Formula  Symmetry  Case  Functional  Remark  Result
an extra N atom in amorphous Ir45Ta55  -  in one cell, at the highest saddle of the easiest endless path, with nearby atoms Ta 2.02, Ta 2.07, Ir 2.19, Ir 2.20, Ta 2.58 Å away, without zero-point energy  PBEsol on rescaled r2SCAN geometries  not checked against measurements; for H in metallic glasses such barriers are mostly above the measured ones; a learned potential made the glass  permeation activation energy (per atom, referenced to gas-phase N2) -0.12 eV; activation energy for diffusion Qd 2.17 eV
Pca2₁ HfO2 with 12.5% Y on cation sites, compensated by vacancies on 3.12% of O sites  -  (001) layer under equibiaxial strain of 0%, one Hf28Y4O62 special quasi-random cell, domain-wall-free switching with interchange of spacer and polar sublayers  GGA-PBEsol  not checked against measurements  ferroelectric switching barrier 47.3 meV per formula unit; energy of the polarization-reversed state with respect to the starting state, for a fixed dopant arrangement 41.3 meV per formula unit; Ps along c (ΔP/2) 42.6 μC/cm²
non-crystalline In–Ga–Zn oxide with [In]:[Ga]:[Zn] = 1:4:1  -  O atom (bonded to 1 In and 2 Ga; 3.75 Å from the defect) at interstitial H (charge -1; as a hydroxyl; nearest metals Ga at 2.5 Å, Zn at 2.5 Å, Ga at 2.5 Å, Ga at 2.5 Å and Ga at 2.7 Å)  r²SCAN  not checked against measurements; a learned potential made the glass; metals trap two of the electrons, and in HSE06 such forms are almost never as stable as charge +1; includes a lasting rearrangement of the glass; without the cell's charged background, about 0.2 eV higher per unit of positive charge; with the core hole its sign may differ  O 1s BE shift (initial state only) vs. mean O BE of the defect-free film -0.53 eV; O 1s BE shift (initial state only, same atom, defective minus pristine) 0.17 eV
Cl-terminated Si(100)-(2×1) (one Cl per dimer atom)  -  O atom (in C4H11O3P; bonded to H and P; donating an H bond to Cl; one of 2 alike) of reacted BuPO3H2 (bonded to the surface, from which Cl came loose), adsorbate coverage of 0.42 per nm²  r2SCAN on r2SCAN+rVV10 geometries  other products may be lower  net Bader charge of the oxygen atom in the ground state -1.46 e; O Bader charge (core-hole state, incl. hole charge) -0.87 e; Bader electrons gained by the adsorbate upon core-hole creation (overestimates the charge transfer) 0.21; spread of initial-state O 1s binding-energy shifts over like sites (maximum minus minimum) 0.12 eV
α-cristobalite SiO2(101) with 4.9 single silanols per nm²  -  band of the symmetric C-H stretch of CH3 bonded to Si (3 modes per cell) at the reacting site before the step O-SiMe3* + GaMe3 → O-GaMe2* + SiMe4 (earlier: SiMe3(NMe2) binds at O-H and loses NMe2 as HNMe2), 1.6 nm² cell  r2SCAN+rVV10  not checked against measurements  IR intensity per cell with the field normal to the surface 2.2 km/mol
baddeleyite (ZrO2)  -  point defect C_i, M_tot = 0 μ_B at q = +4, M_tot = 1 μ_B at q = +3, metastable state at q = +4  r²SCAN  one charge is never the lowest (negative U)  ΔQ in the one-dimensional configuration coordinate diagram (+4/+3) 2.72 amu^½ Å; maximum ionic displacement between the +4 and +3 charge states 0.40 angstrom
amorphous Ga-Zn mixed oxide with a molar Ga-to-Zn ratio of 1:5  -  Zn atom (bonded to 4 O; to 5 O without the defect; 3.17 Å from the defect) at an O vacancy holding two H (charge +2; as one H on metal and a hydroxyl; the missing O was bonded to 1 Ga and 3 Zn; nearest metals Ga at 1.7 Å, Zn at 2.1 Å, Zn at 2.1 Å, Zn at 2.3 Å and Zn at 3.4 Å)  HSE06 on r2SCAN geometries  such values missed their lab check; a learned potential made the glass  zinc-67 quadrupolar coupling C_Q -16.8 MHz
XeF2 on clean Pd(111)  -  not dissociated, surface concentration 0.95E14 cm-2  r2SCAN+rVV10  at best metastable, as a reacted form is lower in r2SCAN+rVV10  E_def(surface) 0.01 eV; adsorbate contribution to the deformation energy 0.32 eV; ΔE_int of the deformed adsorbate and slab -0.85 eV; nonlocal dispersion contribution to the adsorption energy -0.17 eV; ZPE change on adsorption -0.02 eV; highest harmonic wavenumber of the adsorbate 462 cm^-1
O vacancy near the interface of monoclinic HfO2(001) on amorphous SiO2  -  6.0 Å into the amorphous SiO2 from interface 1, total charge 0, reaction: Si-Si + HCl → Si-Cl + H-Si  RPBE + transition-state theory with a kT/h prefactor  one path at one site in one model; the reactants have a lower arrangement; not checked against measurements  log10 of the ZPE-corrected forward rate constant in s⁻¹ at 125 °C -2.0; log10 of the ZPE-corrected forward rate constant in s⁻¹ at 400 °C 4.3
intermetallic Ni2Al3  P-3m1  point defect Sb_Al, most stable of the symmetry-inequivalent sites  r²SCAN  not checked against measurements  Sb impurity formation energy, referenced to bulk Sb and bulk Al 0.87 eV
formation of CHC* and adsorbed atomic carbon from CCHC* on rhodium (111) precovered with N at an areal density of 6.0 at./nm²  -  slab cell with a surface area of 1.01 nm²  harmonic transition-state theory on optB88-vdW//rev-vdW-DF2  the same calculation in rev-vdW-DF2 missed its lab check on clean surfaces' barriers; the layer has a lower arrangement that the search missed  log10 of the forward rate coefficient in s⁻¹ at 200 °C -2.2; log10 of the forward rate coefficient in s⁻¹ at 300 °C 0.6; log10 of the forward rate coefficient in s⁻¹ at 400 °C 2.6; base-10 logarithm of the per-site reverse rate constant in s⁻¹ at 300 °C and unit coverages 6.3
Cl-exchanged Ge(100)-(2×1):H (one H per dimer atom) with 0.8 H per nm² converted to Cl  -  reaction H(surface) + HCl(g) → Cl(surface) + H2(g), 1.28 nm² slab cell  rev-vdW-DF2//r2SCAN+rVV10  r2SCAN+rVV10 missed its lab check on metals  cumulative average reaction energy up to this coverage, starting from zero -0.71 eV